Calculated properties

When ReTiW2S8 (P3m1, No. 156) (+2% axial strain along [11-20] at fixed cross-section) is calculated with PBE+D3(BJ) (remark: doubtful), the density of states within about 0.4 eV of the Fermi energy is 0.288 states/eV per atom, the spin polarization near the Fermi level is 12.11 % and the largest local spin magnetic moment μ_spin is 0.322 μ_B. When ReMoW2S8 (P-6m2, No. 187) is calculated with PBE+D3(BJ), the density of states within about 0.4 eV of the Fermi energy is 0.256 states/eV per atom, the spin polarization near the Fermi level is 12.01 % and the largest local spin magnetic moment μ_spin is 0.265 μ_B. We ran DFT-PBE on NbZrO4 (P2_1/m, No. 11) (6 GPa) (remark: doubtful) and found that its density of states within about 0.4 eV of the Fermi energy is 0.557 states/eV per atom. We ran AM05 on Li4Fe4As3Bi (P4mm, No. 99) ((100)-layered antiferromagnetic order) and found that its density of states within about 0.4 eV of the Fermi energy is 0.535 states/eV per atom, its largest local spin magnetic moment μ_spin is 1.555 μ_B and its energy relative to the ferromagnetically initialized state is -70.72 meV per Fe atom. We ran rev-vdW-DF2 on Co6NbGe6 (P6/mmm, No. 191) and found that its density of states within about 0.4 eV of the Fermi energy is 0.750 states/eV per atom. When NbTaVC3 (P-3m1, No. 164) (P-3m1 ordering, 0% unlike pairs) is calculated with WC, the density of states within about 0.4 eV of the Fermi energy is 0.443 states/eV per atom. When CuCoFe2 (I4/mmm, No. 139) is calculated with DFT-PBEsol, the density of states within about 0.4 eV of the Fermi energy is 0.819 states/eV per atom, the spin polarization near the Fermi level is -33.60 %, the largest local spin magnetic moment μ_spin is 2.582 μ_B and the energy relative to the ordered Pmmm structure is -13.34 meV per atom. When CuPtCo (P3m1, No. 156) (at the lattice parameters of CoAgCu) is calculated with optB88-vdW, the density of states within about 0.4 eV of the Fermi energy is 1.100 states/eV per atom and the largest local spin magnetic moment μ_spin is 1.794 μ_B. When Co9S8 (Fm-3m) (-2% uniaxial strain along [001]) is calculated with DFT (LDA), the density of states within about 0.4 eV of the Fermi energy is 0.375 states/eV per atom, the elastic strain energy is 3.966 meV per atom and the stress along the uniaxial loading direction (positive for tension) is -5.056 GPa. We ran DFT (LDA) on Pd (Fm-3m) (remark: doubtful) and found that its density of states within about 0.4 eV of the Fermi energy is 1.697 states/eV per atom. We ran DFT-PBE on Hf2ZrC3 (Cmcm) and found that its density of states within about 0.4 eV of the Fermi energy is 0.141 states/eV per atom and its energy relative to the ordered I4/mmm structure is 0.163 meV per atom. We ran DFT-r2SCAN on Ti8CN7 (Cmmm, No. 65) and found that its density of states within about 0.4 eV of the Fermi energy is 0.384 states/eV per atom. We ran RPBE on Li2AgBi (Fm-3m) and found that its density of states within about 0.4 eV of the Fermi energy is 0.229 states/eV per atom. We ran DFT (LDA) on trimanganese carbide (Pnma, No. 62) (remark: doubtful) and found that its density of states within about 0.4 eV of the Fermi energy is 1.082 states/eV per atom. When Ni3GeSi2 (Pmm2, No. 25) is calculated with revTPSS, the density of states within about 0.4 eV of the Fermi energy is 0.302 states/eV per atom. When InB5P2Sb4 (P3m1, No. 156) is calculated with DFT-r2SCAN, the density of states within about 0.4 eV of the Fermi energy is 0.069 states/eV per atom. We ran DFT-PBEsol on spinel V2CuS4 (1.5 GPa) and found that its density of states within about 0.4 eV of the Fermi energy is 0.823 states/eV per atom, its spin polarization near the Fermi level is 60.00 % and its largest local spin magnetic moment μ_spin is 1.245 μ_B. We ran DFT-PBEsol on Ni4CoSi10 (I4/m, No. 87) (-2% biaxial strain parallel to (001)) and found that its density of states within about 0.4 eV of the Fermi energy is 0.213 states/eV per atom and its mean in-plane normal stress in the tension-positive convention is -4.991 GPa. We ran DFT-r2SCAN on ZrTi3Mo4Si8 (C2) (-1.5% uniaxial strain along [100]) and found that its density of states within about 0.4 eV of the Fermi energy is 0.540 states/eV per atom. We ran DFT (LDA) on CsCl-type MnPd (-1.5% biaxial strain parallel to (110)) and found that its density of states within about 0.4 eV of the Fermi energy is 0.621 states/eV per atom, its largest local spin magnetic moment μ_spin is 3.710 μ_B, its elastic strain energy is 5.478 meV per atom and its mean in-plane normal stress in the tension-positive convention is -4.614 GPa. In experiments on unstrained MnPd (P4/mmm), the ordered moment is 4.4 μB (for Mn, neutron diffraction). When Hf2Si4C5 (R-3m) is calculated with optB88-vdW, the density of states within about 0.4 eV of the Fermi energy is 0.198 states/eV per atom. When SnHfGa2Cu2O8 (Imm2, No. 44) (at the lattice parameters of Cu2In2HfSnO8) is calculated with DFT-PBEsol, the density of states within about 0.4 eV of the Fermi energy is 0.319 states/eV per atom, the spin polarization near the Fermi level is -33.03 % and the largest local spin magnetic moment μ_spin is 0.182 μ_B. We ran DFT-PBE on V3Li3S5Se (Cm, No. 8) (-1.5% biaxial strain parallel to (001)) and found that its density of states within about 0.4 eV of the Fermi energy is 0.438 states/eV per atom. When In2AuNi (P2/m, No. 10) (+1.5% biaxial strain parallel to (100)) is calculated with DFT-PBEsol, the density of states within about 0.4 eV of the Fermi energy is 0.387 states/eV per atom and the mean in-plane normal stress in the tension-positive convention is 2.014 GPa.